With DFT-PBEsol, we obtain for ScTi$_{3}$N$_{4}$ (Pm-3m, No. 221) (remark: doubtful: it includes the strain energy of another functional's geometry) a ΔH$_{f}$ of -2.20 eV per atom.